Q: What does r²SCAN+rVV10 give for C<sub>7</sub>H<sub>3</sub>NO<sub>6</sub>U (space group P2<sub>1</sub>/c)?
A: The electrons per atom (filled shells, O 2p) is 4.5, the band centre from the valence band top (filled shells, O 2p) is -2.70 eV, the electrons per atom (filled shells, N 2p) is 3.5, the band centre from the valence band top (filled shells, N 2p) is -3.70 eV, the electrons per atom (filled shells, H 1s) is 0.7 and the band centre from the valence band top (filled shells, H 1s) is -5.32 eV.